Hf₂MnRh (P4/mmm, no. 123), -0.8% uniaxial strain parallel to [110] by DFT (r2SCAN) → atomic volume 16 Å³ per atom
Ba2ScAgO4 (P4/mmm) by MACE-MPA-0+D3(BJ) (machine-learned potential) → bulk modulus K 86 GPa
SnBr₂I₂ (C2/c, no. 15) by MGGAC (remark: doubtful) → conduction-band effective mass 2.90 m₀
PtRh₅ (P6̄2m, no. 189) by DFT (r2SCAN) → atomic volume 14 Å³ per atom